Compound, System, Method, Remark, "Energy of the transition state relative to the neutral dangling bond alone, H2 in the gas and a hole at the valence edge of 4H-SiC [eV]", "Energy of the final state relative to the neutral dangling bond alone, H2 in the gas and a hole at the valence edge of 4H-SiC [eV]"
"near-interface Si dangling bond backed by three C, SiO₂ on the polar faces of 4H-SiC, model 3", "0.6 Å into the 4H-SiC from interface 1, the Si face, (0001), of 4H-SiC against SiO2, total charge +1, reaction: Si-H + H on an anion → bare Si + H2", HISS, one path at one site in one model; the same calculation in HSE06 missed its lab check, -1.45, -1.97